B2GP-PLYP-D3(BJ)//ωB97X-D3(BJ) predicts that the gas-phase ion-pair formation e⁻ + P(NH2)(NHtBu)2 → P(NHtBu)2⁺ + NH2⁻ + e⁻ (remark: not checked against measurements) has a thermodynamic threshold (T = 0 K) of 7.81 eV.
hybrid DFT (HSE06) gives a Si-on-Hf antisite neighboring B at the Si position in hafnon (HfSiO4) (charge -2, spin 1/2, about Cs symmetry, nucleus: O with 1 B at 1.54 Å, 1 Si at 1.75 Å and 1 Hf at 2.20 Å, 1.75 Å from the atom with the most spin, mean of 2 alike) a ¹⁷O HFC principal value A_ii (lowest in magnitude) of -9.51 MHz, an intermediate-magnitude principal value of the ¹⁷O hyperfine tensor of -9.83 MHz, a largest-magnitude principal value of the ¹⁷O hyperfine tensor of -27.0 MHz and a core contribution to the ¹⁷O Fermi contact term of 4.17 MHz.